{"compound": "interface between Hf₃Rh and HfO₂", "method": "r2SCAN meta-GGA", "remark": "a learned potential made the glass", "Φm of the separated electrode [eV]": 3.56, "W_sep (unrelaxed) [J/m^2]": 3.80}
{"compound": "interface between Ca₃Ba and HfSiO₄", "method": "r2SCAN meta-GGA", "remark": "a learned potential made the glass", "Φm of the separated electrode [eV]": 2.56}
{"compound": "interface between Mn₃Co and HfO₂", "method": "r2SCAN meta-GGA", "remark": "a learned potential made the glass", "Φm of the separated electrode [eV]": 4.33, "W_sep (unrelaxed) [J/m^2]": 2.77}
{"compound": "interface between Zr₃In and ZrO₂", "method": "r2SCAN meta-GGA", "remark": "a learned potential made the glass", "Φm of the separated electrode [eV]": 3.50, "W_sep (unrelaxed) [J/m^2]": 3.57}
{"compound": "interface between AuCo and ZrO₂", "method": "r2SCAN meta-GGA", "remark": "a learned potential made the glass", "Φm of the separated electrode [eV]": 4.86, "W_sep (unrelaxed) [J/m^2]": 0.897}
{"compound": "interface between CoCu and HfSiO₄", "method": "r2SCAN meta-GGA", "remark": "a learned potential made the glass", "Φm of the separated electrode [eV]": 4.40, "W_sep (unrelaxed) [J/m^2]": 0.891}
{"compound": "interface between HfRe and ZrO₂", "method": "r2SCAN meta-GGA", "remark": "a learned potential made the glass", "Φm of the separated electrode [eV]": 3.62, "W_sep (unrelaxed) [J/m^2]": 4.24}
{"compound": "Ta3Y on amorphous Al2O3", "method": "r2SCAN meta-GGA", "remark": "a learned potential made the glass", "Φm of the separated electrode [eV]": 2.87, "W_sep (unrelaxed) [J/m^2]": 2.93}
{"compound": "AgZr on amorphous ZrO2", "method": "r2SCAN meta-GGA", "remark": "a learned potential made the glass", "Φm of the separated electrode [eV]": 3.54, "W_sep (unrelaxed) [J/m^2]": 2.26}
{"compound": "interface between SrTl and HfO₂", "method": "r2SCAN meta-GGA", "remark": "a learned potential made the glass", "Φm of the separated electrode [eV]": 2.57, "W_sep (unrelaxed) [J/m^2]": 2.07}
{"compound": "interface between CaPt and HfO₂", "method": "r2SCAN meta-GGA", "remark": "a learned potential made the glass", "Φm of the separated electrode [eV]": 2.62, "W_sep (unrelaxed) [J/m^2]": 2.39}
{"compound": "interface between MoY and Al₂O₃", "method": "r2SCAN meta-GGA", "remark": "a learned potential made the glass", "Φm of the separated electrode [eV]": 2.90, "W_sep (unrelaxed) [J/m^2]": 2.98}